DFT results

MnCo2Pt9 in P4/mmm, no. 123 was studied in PET-OMat-S (machine-learned potential), where its C44 equals 98.85 GPa, its Voigt-Reuss-Hill Poisson ratio ν_VRH equals 0.335, its longitudinal wave speed cL in a polycrystal equals 4.138 km/s, its vt (polycrystal) equals 2.063 km/s and its elastic Debye temperature θD equals 280.7 K.

Ba4As2S in Fd-3m was studied in PBEsol, where its C44 equals 9.12 GPa, its Voigt-Reuss-Hill Poisson ratio ν_VRH equals 0.402, its longitudinal wave speed cL in a polycrystal equals 2.994 km/s, its vt (polycrystal) equals 1.211 km/s and its elastic Debye temperature θD equals 117.1 K.

MgCoCu2B in P4/mmm, no. 123 was studied in PET-OMat-S (machine-learned potential), where its C44 equals 35.34 GPa, its Voigt-Reuss-Hill Poisson ratio ν_VRH equals 0.319, its longitudinal wave speed cL in a polycrystal equals 5.778 km/s, its vt (polycrystal) equals 2.977 km/s and its elastic Debye temperature θD equals 432.2 K.

Pb2PtO2F2 in I4/mmm was studied in SevenNet-l3i5 (machine-learned potential), where its C44 equals 21.52 GPa, its Voigt-Reuss-Hill Poisson ratio ν_VRH equals 0.363, its longitudinal wave speed cL in a polycrystal equals 3.715 km/s, its vt (polycrystal) equals 1.724 km/s and its elastic Debye temperature θD equals 226.2 K.

Within HSE06, Y2CrAlO6 in P4/mmm, no. 123 (remark: not the ground state) is found to have a C44 of 112.2 GPa, a maximum spin magnetic moment on a single atom of 2.445 μB, a Voigt-Reuss-Hill Poisson ratio ν_VRH of 0.247, a longitudinal wave speed cL in a polycrystal of 8.359 km/s, a vt (polycrystal) of 4.845 km/s and an elastic Debye temperature θD of 733.5 K.

Within PET-OMAD-S (machine-learned potential), Sc3Pd2In4 in P-6, no. 174 is found to have a C44 of 59.72 GPa, a Voigt-Reuss-Hill Poisson ratio ν_VRH of 0.295, a longitudinal wave speed cL in a polycrystal of 4.328 km/s, a vt (polycrystal) of 2.332 km/s and an elastic Debye temperature θD of 285.9 K.

Within PET-OMAD-S (machine-learned potential), HfNb2N in P4/nmm, no. 129 is found to have a C44 of 39.34 GPa, a Voigt-Reuss-Hill Poisson ratio ν_VRH of 0.360, a longitudinal wave speed cL in a polycrystal of 4.895 km/s, a vt (polycrystal) of 2.290 km/s and an elastic Debye temperature θD of 313.4 K.

Within rigid-ion Morse (force field), BaNiO2 in P3121, no. 152 is found to have a C44 of 33.88 GPa, a Voigt-Reuss-Hill Poisson ratio ν_VRH of 0.335, a longitudinal wave speed cL in a polycrystal of 4.500 km/s, a vt (polycrystal) of 2.244 km/s and an elastic Debye temperature θD of 290.0 K.